## Li<sub>2</sub>CeScSe<sub>4</sub> (lithium cerium scandium selenide) (space group #10)
r2SCAN results
site moments (Ce): 1.00 μB

## RbNiPaS<sub>3</sub> (rubidium nickel protactinium sulfide) (space group #63)
r2SCAN results
distance to the next valence band: 0.00 eV

## MgNi<sub>4</sub>P<sub>2</sub> (magnesium nickel phosphide) (space group #136)
r2SCAN results
formation energy: -0.57 eV/atom

## ThSiH (space group #63)
r2SCAN results
volume: 16.7 Å³/atom